Computed values

Cmcm HfTe5(010) on R-3m Pt3Te4(0001) was studied in r2SCAN+rVV10, where its work of separation equals 0.255 J/m², its shortest distance across equals 3.80 Å and its contact potential equals -0.233 eV. Within r2SCAN+rVV10 with HSE06 band edges, zinc tungstate (110) [P2/c]/zirconia(001) [P42/nmc] is found to have a valence offset (film less substrate) of 0.260 eV and a conduction offset (film less substrate) of -1.08 eV. Within r2SCAN+rVV10 with HSE06 band edges, a diyttrium carbide (0001) [R-3m]/zirconia(101) [P42/nmc] stack (remark: this method failed a lab check: a barrier's change between two metals on one substrate) is found to have an electron barrier of 0.281 eV and a hole barrier of 5.41 eV. Lu on BP(110) was studied in DFT (r2SCAN), where its interface energy equals -1.80 J/m². a nickel monoaluminide (110) [Pm-3m]/barium titanate (010) [Amm2] stack was studied in r2SCAN+rVV10 with HSE06 band edges (remark: this method failed a lab check: a barrier's change between two metals on one substrate), where its electron barrier equals 0.128 eV and its hole barrier equals 3.39 eV. a LaCu2(10-11) [P6/mmm]/calcium metaantimonate (10-12) [P-31m] stack was studied in r2SCAN+rVV10 with HSE06 band edges (remark: this method failed a lab check: a barrier's change between two metals on one substrate), where its electron barrier equals 0.113 eV and its hole barrier equals 4.69 eV. Within r2SCAN with HSE06 band edges, a NbSn electrode on amorphous zirconia (remark: a learned potential made the glass; doubtful) is found to have a hole barrier of 3.65 eV. Within r2SCAN+rVV10, HfIr3(110) [Pm-3m] on a tricalcium tungstate (010) [P21/c] substrate (remark: this method failed a lab check: work of separation) is found to have a work of separation of 2.19 J/m². tungsten(110) on top of fluorite-structured barium fluoride (110) was studied in r2SCAN+rVV10 with HSE06 band edges, where its electron barrier equals 2.65 eV. a ThGe(100) [Fm-3m]/CdZnTe2(100) [P-4m2] [zincblende (110)] stack was studied in r2SCAN+rVV10 with HSE06 band edges (remark: this method failed a lab check: a barrier's change between two metals on one substrate), where its electron barrier equals 0.830 eV and its hole barrier equals 0.699 eV. Within r2SCAN+rVV10, Ti6O(0001) [P-31c] on a barium disilicate (100) [Pnma] substrate is found to have a shortest distance across of 2.08 Å and an interface dipole of 4.50 eV. Within r2SCAN+rVV10 with HSE06 band edges, KAs(010) [P212121]/lutetium phosphate (100) [I41/amd] is found to have a valence offset (film less substrate) of 5.07 eV and a conduction offset (film less substrate) of -1.87 eV.